compound; symmetry; case; functional; remark; result
La4PSbAs2; Cmmm; -; r²SCAN; -; "density of states within about 0.4 eV of the Fermi level 0.117 states/eV per atom; energy of mixing from La4PAs3 and La4PSb3 in the Cmmm structure 7.635 meV/atom"
Pd5S2; P-1; -; r2SCAN+rVV10; -; density of states within about 0.4 eV of the Fermi level 0.562 states/eV per atom
ZrNi6Si4; P-6m2; Ge substituting for Si (6-fold site), 25% Ge; AM05; doubtful: the average over energy may be far from the value at the Fermi level itself, and can even change the other way; density of states within about 0.4 eV of the Fermi level 0.511 states/eV per atom
NiAs-type AlP; P6_3/mmc; titanium replacing aluminum (TiAl), on 1 of 18 sublattice sites; HSE06; -; density of states within about 0.4 eV of the Fermi level 0.080 states/eV per atom
Ga3BAs4; P3m1; neutral H interstitial, 32-atom cell; r²SCAN; -; density of states within about 0.4 eV of the Fermi level 0.087 states/eV per atom
Sc4AsS4; I4/m; -; HSE06; -; density of states within about 0.4 eV of the Fermi level 0.245 states/eV per atom
HfZrV4; F-43m; neutral V-on-Zr antisite, 24-atom cell; PBEsol; -; density of states within about 0.4 eV of the Fermi level 1.824 states/eV per atom
SrCa2Ir; Cmcm; neutral calcium-on-strontium antisite (CaSr), 24-atom simulation cell; LDA; -; density of states within about 0.4 eV of the Fermi level 0.507 states/eV per atom